According to DFT (r2SCAN), a monoclinic CaBiO2F(100) slab in P21/m (F-terminated, with CaBi beneath, from the bulk band edges) has an electron affinity of 3.0 eV.

At the r2SCAN+U level, a random alloy of Ni0.75Ge0.25O in Fm-3m (remark: The cell didn't keep the structure that is given, since its atoms moved up to 1.4 Å from their sites and it was strained by 12%, so its values are those of a distorted form) shows a formation energy of -1.1 eV/atom.

According to DFT (r2SCAN), a monoclinic Al4TiO8(20-1) slab in C2/m (O-terminated, with Al beneath) has an outer atoms move out from slab middle (O) of 0.01 Å.

According to DFT (r2SCAN), a nearest-neighbor C_Si–Al_Si pair in 4H-SiC has a transition level above valence band (0/-1) of 0.16 eV.

According to DFT (r2SCAN), monoclinic W2As3 in C2/m has a volume of 17 Å³/atom.

According to DFT (r2SCAN), a triclinic GaAl3O6(101) slab in P-1 (GaAl-terminated, with 2 O beneath, from the bulk band edges) has an electron affinity of 3.6 eV.

According to hybrid DFT (HSE06), a nearest-neighbor Ge_Ga–Cl_O pair in β-Ga2O3 has a net spin moment (charge +2) of 0 μB and a net spin moment (charge 0) of 0 μB.

According to DFT (r2SCAN), a (20-1)-oriented surface of monoclinic Bi2O2(SO4) in C2/c (O-terminated, with 2 O beneath, from the bulk band edges) has an electron affinity of 3.4 eV.

According to r2SCAN with HSE06 band edges, Co_Ga in chalcopyrite GaAlP2 has a unpaired electrons (charge +1) of 1, a unpaired electrons (charge 0) of 2 and a unpaired electrons (charge -1) of 3.

At the DFT (r2SCAN) level, the (10-14) surface of B6C in R-3m (ending in B over 2 B) shows a tensile surface stress averaged over directions of -4.1 N/m.

According to r2SCAN+rVV10, a triclinic FeC6H2O4N2·2H2O(110) slab in P-1 (terminated by 2 H, with O and FeC6H2O4N2 beneath) has a moment within spheres of topmost atoms (Fe) of 3.56 μB.

At the DD-RSH-CAM level, V_O in rhombohedral Ca2LaNbO6 in R3 (9b site (0.07, 0.67, 0.28)) (remark: further charges may be stable) shows a transition level above valence band (+2/+1) of 4.35 eV, a transition level below conduction band (+2/+1) of 2.33 eV, a transition level above valence band (+1/0) of 5.07 eV and a transition level below conduction band (+1/0) of 1.61 eV.

According to r2SCAN+rVV10, a monoclinic Ag2CdSiTe2Se2(100) slab in C2 (terminated by a half-occupied layer of Ag, with Te beneath, from the bulk band edges) has an electron affinity of 4.2 eV.

According to r2SCAN+rVV10 with HSE06 band edges, Se_As in stibioclaudetite (SbAsO3) has a zero phonon line (electron capture at charge 0) of 2.34 eV, a relaxation energy (electron capture at charge 0) of 1.33 eV, a mean phonon energy (electron capture at charge 0) of 49 meV, a lower bound on the Huang Rhys factor (electron capture at charge 0) of 27.4, a classical barrier to nonradiative capture (electron capture at charge 0) of 0.19 eV and an emission peak if radiative (electron capture at charge 0) of 1.01 eV.

According to r2SCAN+rVV10, a (210)-oriented surface of galena (PbS) in Fm-3m (PbS-terminated, with PbS beneath, from the bulk band edges) has an ionization potential of 4.4 eV. Measurements on PbS (Fm-3m) find an ionisation energy of 5 eV (photoemission threshold).

At the r2SCAN+rVV10 level, the (10-1) surface of C16H14FeN6S4 in P-1 (ending in S over S (out of CS), C (out of CS), H, C and H3N, from the bulk band edges) shows an electron affinity of 4.5 eV.

At the r2SCAN+rVV10 level, a monoclinic Ba3AsN(100) slab in C2/m (BaAs-terminated, with 2 Ba beneath, from the bulk band edges) shows an electron affinity of 1.8 eV.

At the r2SCAN+rVV10 level, a monoclinic PdTe2O5(110) slab in C2/c (terminated by Te (out of TeO2), with O, 2 O (out of TeO2) and Te beneath) shows a tensile surface stress averaged over directions of 0.6 N/m.

According to hybrid DFT (HSE06), an α-CoC2O4·2H2O(20-1) slab (terminated by 2 H, with O beneath, from the bulk band edges) has an ionization potential of 6.1 eV.

At the hybrid DFT (HSE06) level, an orthorhombic VF5(001) slab in Pnma (terminated by a half-occupied layer of F, with F beneath, from the bulk band edges) shows an ionization potential of 12.0 eV.

According to r2SCAN+rVV10, a hexagonal Y5Sb3(10-11) slab in P63/mcm (terminated by 2 Y, with Sb beneath and, on the other side, Sb-terminated, with Y beneath) has a mean surface energy of 1.20 J/m² and a mean tensile surface stress averaged over directions of 1.1 N/m.

At the hybrid DFT (HSE06) level, Te_Zn in cubic Zn4TeSe3 in P-43m shows a transition level above valence band (+2/+1) of 0.41 eV, a transition level below conduction band (+2/+1) of 1.72 eV, a transition level above valence band (+1/0) of 0.71 eV, a transition level below conduction band (+1/0) of 1.42 eV, a transition level above valence band (0/-1) of 1.80 eV and a transition level below conduction band (0/-1) of 0.33 eV.

According to hybrid DFT (HSE06), V_In-mediated B_In diffusion in InP (3- charge state) has a migration barrier (in all three dimensions) of 2.84 eV and a top of the highest hop in which the guest moves of 2.84 eV.

At the DFT (r2SCAN) level, a rhombohedral Li16Ta2ON8(10-14) slab in R-3 (Li2N-terminated, with Li beneath, from the bulk band edges) shows an ionization potential of 4.0 eV.